hybrid DFT (HSE06) predicts that Zn(OH)2 (P2_1) has a computed smallest direct gap of 4.21 eV. hybrid DFT (HSE06) gives K2ThSb2 (P-3m1) a computed smallest direct gap of 1.54 eV. hybrid DFT (HSE06) predicts that NbO2I (P4mm) has a computed smallest direct gap of 2.28 eV. hybrid DFT (HSE06) predicts that CaMgTe2 (R-3m) has a computed smallest direct gap of 3.24 eV.